DFT results

At the r²SCAN molecular dynamics level, the recoil ejection of F from the surface of aminated monoclinic HfO2(001), with 3.8 bridging NH2 and 3.8 bridging OH per nm², then modified (added HF: 5.7 per nm²) (one trajectory with 8.616 eV imparted along the outward normal to F lying 2.32 Å below the uppermost atom and held to the surface by 1 F-Hf bond, 1.06 nm² surface cell at 0 K) (remark: the fragment may still share charge with the slab where its flight was stopped) shows a magnetic moment within the F's atomic spheres (at 5.87 fs) of 0.00 μB, a magnetic moment within the F's atomic spheres (at 12.2 fs) of 0.00 μB, a magnetic moment within the F's atomic spheres (at 17.88 fs) of 0.00 μB, a magnetic moment within the F's atomic spheres (at 25.07 fs) of 0.00 μB, a magnetic moment within the F's atomic spheres (at 31.29 fs) of 0.00 μB and a magnetic moment within the F's atomic spheres (at 39.08 fs) of 0.00 μB.